Computed values

When indium gallium phosphide (InGa6P7) in R3m (+1% biaxial strain parallel to (0001)) is calculated with DFT-PBEsol, the energy relative to the unstrained structure is 2.320 meV/atom and the mean in-plane stress σ_∥ (positive = tensile) is 1.756 GPa. When alpha-ThSi2-type lanthanum digermanide (+1.5% strain applied along the [001] axis) is calculated with DFT-HSE06 (remark: without LO-TO splitting), the maximum zone-center phonon frequency (no LO-TO splitting) is 217 cm⁻¹. We ran DFT-r2SCAN on AgSbSe2S in Cmc21 and found that its average nearest-neighbor distance for sulfur atoms is 2.237 Å. When titanium molybdenum tungsten carbide (Ti4MoWC4) in Pm is calculated with TPSS (remark: doubtful: it includes the strain energy of another functional's geometry), the mixing energy relative to Ti2WC2 and Ti2MoC2 in the R3m structure is -0.577 meV/atom.